DFT results

The complex formed by Hf incorporated on the Zr sublattice and Y incorporated on the Zr sublattice in monoclinic zirconia (charge -1, atom: Y with 7 O at 2.17 to 2.35 Å, part of the defect) was studied in DFT (r2SCAN), where its QTAIM atomic charge of Y in the ground state equals 2.23 e.

The complex formed by C incorporated on the Al sublattice and Y incorporated on the Al sublattice in alpha-alumina (space group R-3c) (charge +1, atom: Y with 6 O at 1.99 to 2.38 Å and 1 C at 3.12 Å, part of the defect) was studied in DFT (r2SCAN), where its QTAIM atomic charge of Y in the ground state equals 2.18 e.

Within DFT (r2SCAN), Y migration by the vacancy mechanism in HfC (space group Fm-3m) (on Hf's site, paired with a vacancy of Hf) is found to have a QTAIM charge of Y in the ground-state configuration of 1.74 e, a magnetic moment of Y in the lowest-energy state of 0.09 μB, a relaxation volume Ω_rel of the lowest-energy state of 7.4 Å³ and a shortest Y–C interatomic distance in the most stable configuration of 2.39 Å.

Within DFT (r2SCAN), Y incorporated on the Al sublattice in scandium trialuminide (space group Pm-3m) is found to have an Y Bader charge of 1.07 e, a local magnetic moment on Y of 0 μB, a defect relaxation volume of 20.0 Å³, a shortest yttrium-aluminum distance of 2.96 Å and a shortest yttrium-scandium distance of 3.01 Å.